DFT results

According to r²SCAN, In$_3$Ga$_4$Sb$_3$As$_4$ (#160) has a volume of 28 Å³/atom. At the PBEsol level, La2Ti2HfZrPt4 (C222) shows a volume of 21 Å³/atom.